Computed values

formula	space group	method	result
BaY2Si3O10	P21/m	r²SCAN shifted to the HSE06 gap	refractive index along the b axis at 589 nm 1.72; refractive index at 589 nm at 44° to the c axis 1.73; refractive index for 589 nm light polarised at an angle of 27° to the a-axis 1.74
Cs₄BaP₆O₁₈	#159	r²SCAN shifted to the HSE06 gap	refractive index at 589 nm (E ⊥ c) 1.58; index of refraction along c at a wavelength of 589 nm 1.55
K₂Ca₃Si₃O₁₀	#2	r²SCAN shifted to the HSE06 gap	RI at 589 nm (vibration direction 25° from b) 1.65; refractive index at 589 nm at 26° to the c axis 1.65; refractive index for 589 nm light polarised at an angle of 30° to the a-axis 1.66
BaPaMoO6	P-31c	r²SCAN shifted to the HSE06 gap	refractive index at 589 nm (E ⊥ c) 2.05; index of refraction along c at a wavelength of 589 nm 1.69
indium(I) iodide	#63	r²SCAN+rVV10 shifted to the HSE06 gap	a-axis refractive index at 589 nm 3.40; refractive index along the b axis at 589 nm 3.64; index of refraction along c at a wavelength of 589 nm 4.20
C₇H₁₂N₄O₃S	#4	r²SCAN+rVV10 shifted to the HSE06 gap	refractive index along the b axis at 589 nm 1.68; refractive index (589 nm, nearly ⊥ bc plane) 1.77; refractive index at 589 nm at 4° to the c axis 1.92
KSmSiSe₄	#4	r²SCAN+rVV10 shifted to the HSE06 gap	index of refraction at 589 nm almost perpendicular to the ab-plane 2.38; refractive index along the b axis at 589 nm 2.46; refractive index for 589 nm light polarised at an angle of 5° to the a-axis 2.52
CsKCd₂Sb₂	#164	r²SCAN+rVV10 shifted to the HSE06 gap	refractive index at 589 nm (E ⊥ c) 3.81; index of refraction along c at a wavelength of 589 nm 2.86
C₁₇H₁₀N₂O₄	#2	r²SCAN+rVV10 shifted to the HSE06 gap	RI at 589 nm (vibration direction 17° from b) 1.75; refractive index for 589 nm light polarised at an angle of 17° to the a-axis 1.79; refractive index at 589 nm at 27° to the c axis 2.05
BaCuInP2	C2/m	r²SCAN shifted to the HSE06 gap	refractive index along the b axis at 589 nm 3.72; index of refraction along c at a wavelength of 589 nm 3.98; refractive index n at 589 nm for polarisation normal to (100) 4.66
Tl2MgSnS4	I-42m	r²SCAN+rVV10 shifted to the HSE06 gap	refractive index at 589 nm (E ⊥ c) 2.85; index of refraction along c at a wavelength of 589 nm 2.95
BaCu2HfS4	I222	r²SCAN shifted to the HSE06 gap	a-axis refractive index at 589 nm 2.59; refractive index along the b axis at 589 nm 2.57; index of refraction along c at a wavelength of 589 nm 2.65
C14H10ClN3O3S	P-1	r²SCAN+rVV10 shifted to the HSE06 gap	refractive index for 589 nm light polarised at an angle of 49° to the a-axis 1.66; RI at 589 nm (vibration direction 21° from b) 2.01; refractive index at 589 nm at 42° to the c axis 2.13
KLiBaH4	Cmcm	r²SCAN shifted to the HSE06 gap	a-axis refractive index at 589 nm 1.89; refractive index along the b axis at 589 nm 1.90; index of refraction along c at a wavelength of 589 nm 1.88
KBa4Ti5O14F	P4/mmm	r²SCAN shifted to the HSE06 gap	refractive index at 589 nm (E ⊥ c) 2.41; index of refraction along c at a wavelength of 589 nm 2.27
DyPaMoO₆	#102	r²SCAN shifted to the HSE06 gap	refractive index at 589 nm (E ⊥ c) 2.38; index of refraction along c at a wavelength of 589 nm 2.49
Rb₂Cr₂UO₁₀	#2	r²SCAN shifted to the HSE06 gap	RI at 589 nm (vibration direction 32° from b) 1.88; refractive index for 589 nm light polarised at an angle of 40° to the a-axis 1.94; index of refraction along c at a wavelength of 589 nm 1.97
C₁₀H₇ClN₄	#2	r²SCAN+rVV10 shifted to the HSE06 gap	refractive index for 589 nm light polarised at an angle of 35° to the a-axis 1.59; RI at 589 nm (vibration direction 44° from b) 2.05; refractive index at 589 nm at 15° to the c axis 2.26
Cr₃SeBr₇	#156	r²SCAN+U+rVV10 shifted to the HSE06 gap	refractive index at 589 nm (E ⊥ c) 2.58; index of refraction along c at a wavelength of 589 nm 2.40
CaTe₂O₅	#14	r²SCAN shifted to the HSE06 gap	refractive index along the b axis at 589 nm 1.91; refractive index for 589 nm light polarised at an angle of 40° to the a-axis 1.93; refractive index at 589 nm at 15° to the c axis 2.04
Cs₄Ru₂OCl₁₀	#61	r²SCAN+rVV10 shifted to the HSE06 gap	a-axis refractive index at 589 nm 3.07; refractive index along the b axis at 589 nm 3.47; index of refraction along c at a wavelength of 589 nm 1.89
Mn₆TiO₁₂	#2	r²SCAN+U shifted to the HSE06 gap	refractive index at 589 nm at 33° to the c axis 2.94; RI at 589 nm (vibration direction 38° from b) 3.02; refractive index for 589 nm light polarised at an angle of 45° to the a-axis 3.25
Ra2NH	P-3m1	r²SCAN+rVV10 shifted to the HSE06 gap	refractive index at 589 nm (E ⊥ c) 3.02; index of refraction along c at a wavelength of 589 nm 3.05
C₇H₈O	#4	r²SCAN+rVV10 shifted to the HSE06 gap	refractive index along the b axis at 589 nm 1.70; refractive index for 589 nm light polarised at an angle of 29° to the a-axis 1.72; refractive index at 589 nm at 29° to the c axis 1.85
RbHgFe₂Br₈	#2	r²SCAN+U+rVV10 shifted to the HSE06 gap	refractive index at 589 nm at 5° to the c axis 2.01; refractive index for 589 nm light polarised at an angle of 23° to the a-axis 2.06; RI at 589 nm (vibration direction 40° from b) 2.13
CsCdScF₆	#74	r²SCAN shifted to the HSE06 gap	a-axis refractive index at 589 nm 1.48; refractive index along the b axis at 589 nm 1.47; index of refraction along c at a wavelength of 589 nm 1.48
AgVF₆	#132	r²SCAN shifted to the HSE06 gap	refractive index at 589 nm (E ⊥ c) 2.23; index of refraction along c at a wavelength of 589 nm 2.18
delafossite-type NdCuO₂	-	r²SCAN shifted to the HSE06 gap	refractive index at 589 nm (E ⊥ c) 2.19; index of refraction along c at a wavelength of 589 nm 2.02
CsK₃Na₂As₂	#156	r²SCAN+rVV10 shifted to the HSE06 gap	refractive index at 589 nm (E ⊥ c) 3.47; index of refraction along c at a wavelength of 589 nm 3.29
HfGeBr₆	#12	r²SCAN+rVV10 shifted to the HSE06 gap	refractive index along the b axis at 589 nm 2.21; refractive index at 589 nm at 32° to the c axis 2.49; refractive index for 589 nm light polarised at an angle of 50° to the a-axis 2.54
RbMoO(PO₄)Cl	#129	r²SCAN+U shifted to the HSE06 gap	refractive index at 589 nm (E ⊥ c) 1.76; index of refraction along c at a wavelength of 589 nm 1.91
Zn2Mn3O8	Pmn21	r²SCAN+U shifted to the HSE06 gap	a-axis refractive index at 589 nm 2.56; refractive index along the b axis at 589 nm 2.57; index of refraction along c at a wavelength of 589 nm 2.35